Calculated properties

According to r²SCAN, a Fe atom occupying a Sn lattice site in NSc2SnTi in #123 (x_Fe = 12.5%) (remark: doubtful: the cells may be in different spin or electronic states, so their differences needn't come from the stated change) has an average DOS within approximately ±0.4 eV of the Fermi level of 0.607 states/eV per atom.

At the LDA level, a neutral Cu interstitial defect in Cl3V in #162 (24-atom supercell) shows a net μ_spin per cell of 13 μB and a largest local magnetic moment (spin contribution) of 2.086 μB.

At the HSE06 level, a neutral N self-interstitial in N2ScY in #160 (48-atom cell, μi = μi(pure element)) (remark: doubtful: it includes the strain energy of another functional's geometry) shows a formation enthalpy of 2.93 eV.

At the PBEsol level, the AuCaInMg (110) surface in #36 (8.2-Å-thick slab) shows a computed electronic band gap of 0.00 eV.

At the LAK level, Co8Fe4Ge3Si in #221 shows an enthalpy of formation of -0.23 eV/atom.

At the r²SCAN level, a neutral vacancy on the Ir sublattice in AlIrLiTa in #216 (32-atom supercell) shows a net μ_spin per cell of 0.998 μB and a largest local magnetic moment (spin contribution) of 0.113 μB.

According to HISS, the Ca2CdO3 (001) surface in #71 (15.0-Å-thick slab) has an ionisation energy of 4.49 eV.

According to PBEsol, a neutral vacancy on the Ga sublattice (next to 10 Al and 2 Ga) in Al7Ga5 in #12 (aluminum-rich, 36 atoms/cell) (remark: doubtful) has a formation enthalpy of 0.50 eV.

At the r²SCAN-L level, a neutral Nb vacancy in TaNbC2 in R3m (28-atom cell) shows an average DOS within approximately ±0.4 eV of the Fermi level of 0.259 states/eV per atom.

At the r²SCAN+SOC level, CuGaGe in #216 shows a computed electronic band gap of 0.00 eV.

At the PBEsol+D3(BJ) level, Cu substituting for Cd (site 1 of 3) in Mg2Cd3STe4 in Cm (1 in 9) (remark: doubtful) shows a net μ_spin per cell of 0.492 μB and a largest local magnetic moment (spin contribution) of 0.109 μB.

At the r²SCAN level, a Br atom occupying a Te lattice site (site 1 of 2) in GeLa8P3Te4 in #166 (1/8 substitution) shows a length of lattice vector a of 8.772 angstrom, a lattice parameter c of 22.41 angstrom, an average distance from the impurity site to the 6 nearest atoms of 3.288 angstrom and a volumetric strain based on volume per atom of -0.665 %.

At the TASK level, the (110) surface of PtSe in P42/m (11.9 Å film) shows a work function of 4.54 eV.

At the r²SCAN level, a neutral Al-on-Rh antisite defect in Al3Hf2NiRh2Ti in #38 (27-atom cell, μi = μi(pure element)) shows a formation enthalpy of 1.37 eV.

According to PBEsol+DMFT, a Co atom occupying an Ag lattice site in AgLaSeTe in #14 (x_Co = 12.5%) has a maximum long-time d-shell magnetic moment in the paramagnetic phase of 1.933 μB and a maximum short-time (τ = 0) d-shell moment of 1.999 μB.

According to r²SCAN, the Cs4IrO4 (010) surface in #12 (6.7-Å-thick slab) has an ionisation energy of 1.31 eV.

At the PBEsol level, BiCuF2S in #63 shows a polycrystalline shear wave velocity of 1.524 km/s and a Debye temperature from elastic constants of 197.1 K.

According to r²SCAN, a neutral Ba self-interstitial in Ba2NbO6Ti in #225 (30-atom supercell) has an average DOS within approximately ±0.4 eV of the Fermi level of 0.244 states/eV per atom.

At the HSE06 level, the (11-20) surface of Co3Ni2Ag in P-6m2 (6.4 Å film) (remark: doubtful: it includes the strain energy of another functional's geometry) shows a surface energy σ of 1.12 J/m^2.

At the r²SCAN+SOC level, the (110) surface of Au2Al in Fm-3m (4.2 Å film) (remark: doubtful) shows a work function of 4.78 eV.

According to GFN1-xTB (tight binding), C2Ge5Sn in #25 has a volume per atom of 16.5 Å³/atom.

At the TM level, the (110) surface of NiAgAl2 in P4/mmm (6.1 Å film) (remark: doubtful: it includes the strain energy of another functional's geometry) shows a surface energy σ of 1.59 J/m^2.

At the SCAN+rVV10 level, GeMgO8Zn5 in #71 shows an enthalpy of formation of -1.87 eV/atom.

According to r²SCAN, In12ScSr3 in #123 has an average DOS within approximately ±0.4 eV of the Fermi level of 0.488 states/eV per atom.